| Compound | Space group | Functional | Result |
|---|---|---|---|
| Sc5Mn2C7 | Cmmm | r²SCAN | plasma frequency 1.82 eV; rms electron group velocity at E$_F$ 2.70 ×10⁵ m/s; bulk resistivity × electron mean free path 42.7 ×10⁻¹⁶ Ω m²; plasma frequency along the direction where it is lowest 0.66 eV; largest principal value of ω$_p$ 2.33 eV; ρλ product along the best axis 25.4 ×10⁻¹⁶ Ω m² |
| trigonal ordered Ba$_{0.5}$Sr$_{0.5}$AuSb | P$\bar{3}$m1, trigonal | r2SCAN+rVV10 | plasma frequency 1.13 eV; rms electron group velocity at E$_F$ 7.63 ×10⁵ m/s; bulk resistivity × electron mean free path 323 ×10⁻¹⁶ Ω m²; plasma frequency along the direction where it is lowest 0.36 eV; largest principal value of ω$_p$ 1.36 eV; ρλ product along the best axis 230 ×10⁻¹⁶ Ω m² |
| LiYbPd2Sn4 | Amm2 | r²SCAN | plasma frequency 4.28 eV; rms electron group velocity at E$_F$ 6.02 ×10⁵ m/s; bulk resistivity × electron mean free path 16.8 ×10⁻¹⁶ Ω m²; plasma frequency along the direction where it is lowest 4.10 eV; largest principal value of ω$_p$ 4.43 eV; ρλ product along the best axis 16.0 ×10⁻¹⁶ Ω m² |
| Sc8AsP3Te3 | R-3m | r²SCAN | plasma frequency 2.47 eV; rms electron group velocity at E$_F$ 3.19 ×10⁵ m/s; bulk resistivity × electron mean free path 28.7 ×10⁻¹⁶ Ω m²; plasma frequency along the direction where it is lowest 1.46 eV; largest principal value of ω$_p$ 2.84 eV; ρλ product along the best axis 22.1 ×10⁻¹⁶ Ω m² |
| tetragonal La$_2$YP$_2$ | P4/mbm, tetragonal | r2SCAN+rVV10 | plasma frequency 2.77 eV; rms electron group velocity at E$_F$ 3.06 ×10⁵ m/s; bulk resistivity × electron mean free path 21.8 ×10⁻¹⁶ Ω m²; plasma frequency along the direction where it is lowest 2.51 eV; largest principal value of ω$_p$ 3.23 eV; ρλ product along the best axis 16.7 ×10⁻¹⁶ Ω m² |
| trigonal Zr$_8$C$_3$As$_2$N$_3$ | P$\bar{3}$m1, trigonal | r²SCAN | plasma frequency 2.84 eV; rms electron group velocity at E$_F$ 4.61 ×10⁵ m/s; bulk resistivity × electron mean free path 29.3 ×10⁻¹⁶ Ω m²; plasma frequency along the direction where it is lowest 1.44 eV; largest principal value of ω$_p$ 3.33 eV; ρλ product along the best axis 21.6 ×10⁻¹⁶ Ω m² |
| tetragonal CuNiS$_2$ | I$\bar{4}$2d, tetragonal | r²SCAN | plasma frequency 1.97 eV; rms electron group velocity at E$_F$ 1.98 ×10⁵ m/s; bulk resistivity × electron mean free path 26.8 ×10⁻¹⁶ Ω m²; plasma frequency along the direction where it is lowest 1.67 eV; largest principal value of ω$_p$ 2.10 eV; ρλ product along the best axis 24.3 ×10⁻¹⁶ Ω m² |
| orthorhombic Ba$_2$ZnScSe$_5$ | Cmc2$_1$, orthorhombic | r2SCAN+rVV10 | plasma frequency 1.39 eV; rms electron group velocity at E$_F$ 2.00 ×10⁵ m/s; bulk resistivity × electron mean free path 54.1 ×10⁻¹⁶ Ω m²; plasma frequency along the direction where it is lowest 0.99 eV; largest principal value of ω$_p$ 1.77 eV; ρλ product along the best axis 34.5 ×10⁻¹⁶ Ω m² |
| CoFeY₂Ge₂C | Cm | r²SCAN | plasma frequency 1.95 eV; rms electron group velocity at E$_F$ 2.34 ×10⁵ m/s; bulk resistivity × electron mean free path 34.0 ×10⁻¹⁶ Ω m²; plasma frequency along the direction where it is lowest 1.59 eV; largest principal value of ω$_p$ 2.17 eV; ρλ product along the best axis 27.9 ×10⁻¹⁶ Ω m² |
| Y8Ge5As | I-4 | r²SCAN | plasma frequency 1.51 eV; rms electron group velocity at E$_F$ 1.65 ×10⁵ m/s; bulk resistivity × electron mean free path 38.9 ×10⁻¹⁶ Ω m²; plasma frequency along the direction where it is lowest 1.50 eV; largest principal value of ω$_p$ 1.53 eV; ρλ product along the best axis 38.0 ×10⁻¹⁶ Ω m² |
| LaGa3 | P63/mmc | r²SCAN | plasma frequency 3.88 eV; rms electron group velocity at E$_F$ 6.52 ×10⁵ m/s; bulk resistivity × electron mean free path 22.7 ×10⁻¹⁶ Ω m²; plasma frequency along the direction where it is lowest 2.89 eV; largest principal value of ω$_p$ 5.34 eV; ρλ product along the best axis 12.8 ×10⁻¹⁶ Ω m² |
| type-I clathrate Na$_4$Si$_{23}$ | - | r²SCAN | plasma frequency 2.46 eV; rms electron group velocity at E$_F$ 4.08 ×10⁵ m/s; bulk resistivity × electron mean free path 35.2 ×10⁻¹⁶ Ω m² |
| Sr8RhAgAu2 | P2/m | r²SCAN | plasma frequency 2.35 eV; rms electron group velocity at E$_F$ 3.75 ×10⁵ m/s; bulk resistivity × electron mean free path 36.7 ×10⁻¹⁶ Ω m²; plasma frequency along the direction where it is lowest 2.10 eV; largest principal value of ω$_p$ 2.61 eV; ρλ product along the best axis 31.0 ×10⁻¹⁶ Ω m² |
| orthorhombic Y$_5$MgIn$_6$ | Immm, orthorhombic | r²SCAN | plasma frequency 2.72 eV; rms electron group velocity at E$_F$ 3.63 ×10⁵ m/s; bulk resistivity × electron mean free path 27.2 ×10⁻¹⁶ Ω m²; plasma frequency along the direction where it is lowest 2.44 eV; largest principal value of ω$_p$ 3.03 eV; ρλ product along the best axis 22.2 ×10⁻¹⁶ Ω m² |
| orthorhombic Y$_2$GaSi | Amm2, orthorhombic | r²SCAN | plasma frequency 2.50 eV; rms electron group velocity at E$_F$ 4.22 ×10⁵ m/s; bulk resistivity × electron mean free path 35.3 ×10⁻¹⁶ Ω m²; plasma frequency along the direction where it is lowest 0.96 eV; largest principal value of ω$_p$ 4.02 eV; ρλ product along the best axis 14.1 ×10⁻¹⁶ Ω m² |
| orthorhombic LaNiIr | Imma, orthorhombic | r²SCAN | plasma frequency 3.46 eV; rms electron group velocity at E$_F$ 3.49 ×10⁵ m/s; bulk resistivity × electron mean free path 14.9 ×10⁻¹⁶ Ω m²; plasma frequency along the direction where it is lowest 3.02 eV; largest principal value of ω$_p$ 3.68 eV; ρλ product along the best axis 13.3 ×10⁻¹⁶ Ω m² |
| tetragonal Fe$_3$NiPt$_{12}$ | P4/mmm, tetragonal | r²SCAN | plasma frequency 5.12 eV; rms electron group velocity at E$_F$ 4.64 ×10⁵ m/s; bulk resistivity × electron mean free path 10.3 ×10⁻¹⁶ Ω m²; plasma frequency along the direction where it is lowest 4.61 eV; largest principal value of ω$_p$ 5.36 eV; ρλ product along the best axis 9.30 ×10⁻¹⁶ Ω m² |
| rhombohedral ordered Hf$_{0.375}$Zr$_{0.5}$Ti$_{0.125}$N | R$\bar{3}$m, rhombohedral | r²SCAN | plasma frequency 6.98 eV; rms electron group velocity at E$_F$ 7.91 ×10⁵ m/s; bulk resistivity × electron mean free path 8.32 ×10⁻¹⁶ Ω m²; plasma frequency along the direction where it is lowest 6.81 eV; largest principal value of ω$_p$ 7.07 eV; ρλ product along the best axis 8.19 ×10⁻¹⁶ Ω m² |
| tetragonal YHf$_4$Ir$_5$ | P4/mmm, tetragonal | r²SCAN | plasma frequency 4.48 eV; rms electron group velocity at E$_F$ 4.64 ×10⁵ m/s; bulk resistivity × electron mean free path 12.7 ×10⁻¹⁶ Ω m²; plasma frequency along the direction where it is lowest 1.35 eV; largest principal value of ω$_p$ 5.40 eV; ρλ product along the best axis 8.90 ×10⁻¹⁶ Ω m² |
| orthorhombic Hf$_2$ZrGaN | Cmcm, orthorhombic | r²SCAN | plasma frequency 4.08 eV; rms electron group velocity at E$_F$ 4.72 ×10⁵ m/s; bulk resistivity × electron mean free path 14.7 ×10⁻¹⁶ Ω m²; plasma frequency along the direction where it is lowest 2.30 eV; largest principal value of ω$_p$ 5.71 eV; ρλ product along the best axis 7.99 ×10⁻¹⁶ Ω m² |
| monoclinic Pd$_2$AgGa$_8$ | C2/m, monoclinic | r²SCAN | plasma frequency 5.11 eV; rms electron group velocity at E$_F$ 8.30 ×10⁵ m/s; bulk resistivity × electron mean free path 16.8 ×10⁻¹⁶ Ω m²; plasma frequency along the direction where it is lowest 3.92 eV; largest principal value of ω$_p$ 5.75 eV; ρλ product along the best axis 13.6 ×10⁻¹⁶ Ω m² |
| trigonal CaAgAu$_2$Ga$_2$ | P$\bar{3}$m1, trigonal | r²SCAN | plasma frequency 6.30 eV; rms electron group velocity at E$_F$ 9.98 ×10⁵ m/s; bulk resistivity × electron mean free path 12.8 ×10⁻¹⁶ Ω m²; plasma frequency along the direction where it is lowest 4.99 eV; largest principal value of ω$_p$ 6.85 eV; ρλ product along the best axis 11.4 ×10⁻¹⁶ Ω m² |
| Ba2In4Ga3Al | P-4m2 | r²SCAN | plasma frequency 3.34 eV; rms electron group velocity at E$_F$ 7.38 ×10⁵ m/s; bulk resistivity × electron mean free path 35.0 ×10⁻¹⁶ Ω m²; plasma frequency along the direction where it is lowest 2.27 eV; largest principal value of ω$_p$ 3.77 eV; ρλ product along the best axis 28.4 ×10⁻¹⁶ Ω m² |
| CaAuScSe3 | P21/m | r²SCAN | plasma frequency 0.38 eV; rms electron group velocity at E$_F$ 2.29 ×10⁵ m/s; bulk resistivity × electron mean free path 863 ×10⁻¹⁶ Ω m²; plasma frequency along the direction where it is lowest 0.17 eV; largest principal value of ω$_p$ 0.50 eV; ρλ product along the best axis 481 ×10⁻¹⁶ Ω m² |
| cubic YIrCu$_4$ | F$\bar{4}$3m, cubic | r²SCAN | plasma frequency 3.42 eV; rms electron group velocity at E$_F$ 3.01 ×10⁵ m/s; bulk resistivity × electron mean free path 14.7 ×10⁻¹⁶ Ω m² |
| Rh3Zn5 | Cmmm | r²SCAN | plasma frequency 4.08 eV; rms electron group velocity at E$_F$ 5.86 ×10⁵ m/s; bulk resistivity × electron mean free path 20.1 ×10⁻¹⁶ Ω m²; plasma frequency along the direction where it is lowest 3.54 eV; largest principal value of ω$_p$ 4.81 eV; ρλ product along the best axis 16.2 ×10⁻¹⁶ Ω m² |
| tetragonal ScNi$_2$Au | P4/mmm, tetragonal | r²SCAN | plasma frequency 2.77 eV; rms electron group velocity at E$_F$ 4.69 ×10⁵ m/s; bulk resistivity × electron mean free path 39.7 ×10⁻¹⁶ Ω m²; plasma frequency along the direction where it is lowest 2.49 eV; largest principal value of ω$_p$ 2.89 eV; ρλ product along the best axis 34.2 ×10⁻¹⁶ Ω m² |
| orthorhombic BaMgGa$_2$Si | Imm2, orthorhombic | r²SCAN | plasma frequency 2.68 eV; rms electron group velocity at E$_F$ 5.45 ×10⁵ m/s; bulk resistivity × electron mean free path 39.9 ×10⁻¹⁶ Ω m²; plasma frequency along the direction where it is lowest 2.14 eV; largest principal value of ω$_p$ 3.18 eV; ρλ product along the best axis 29.7 ×10⁻¹⁶ Ω m² |
| orthorhombic LaW$_2$B$_6$ | Immm, orthorhombic | r²SCAN | plasma frequency 4.58 eV; rms electron group velocity at E$_F$ 5.68 ×10⁵ m/s; bulk resistivity × electron mean free path 14.1 ×10⁻¹⁶ Ω m²; plasma frequency along the direction where it is lowest 4.40 eV; largest principal value of ω$_p$ 4.82 eV; ρλ product along the best axis 12.4 ×10⁻¹⁶ Ω m² |
| monoclinic Y$_2$Sc$_4$Au$_3$C$_3$ | C2/c, monoclinic | r²SCAN | plasma frequency 2.20 eV; rms electron group velocity at E$_F$ 2.34 ×10⁵ m/s; bulk resistivity × electron mean free path 26.9 ×10⁻¹⁶ Ω m²; plasma frequency along the direction where it is lowest 2.04 eV; largest principal value of ω$_p$ 2.30 eV; ρλ product along the best axis 24.6 ×10⁻¹⁶ Ω m² |
| tetragonal MnRhIr$_2$ | P4/mmm, tetragonal | r²SCAN | plasma frequency 5.27 eV; rms electron group velocity at E$_F$ 4.00 ×10⁵ m/s; bulk resistivity × electron mean free path 7.68 ×10⁻¹⁶ Ω m²; plasma frequency along the direction where it is lowest 5.03 eV; largest principal value of ω$_p$ 5.73 eV; ρλ product along the best axis 6.83 ×10⁻¹⁶ Ω m² |
| Y2SnN | R-3m | r²SCAN | plasma frequency 3.72 eV; rms electron group velocity at E$_F$ 6.42 ×10⁵ m/s; bulk resistivity × electron mean free path 24.0 ×10⁻¹⁶ Ω m²; plasma frequency along the direction where it is lowest 1.94 eV; largest principal value of ω$_p$ 4.34 eV; ρλ product along the best axis 18.1 ×10⁻¹⁶ Ω m² |